DFT results

When the Mg<sub>Si</sub>–Ge<sub>Si</sub> complex in β-Si<sub>3</sub>N<sub>4</sub> (charge -1, Cs symmetry, local vibrational mode: the highest of 2, mostly of atoms other than the defect's Mg) is calculated with HSE06 at r²SCAN's lattice, the ω<sub>harm</sub> is 1224 cm-1.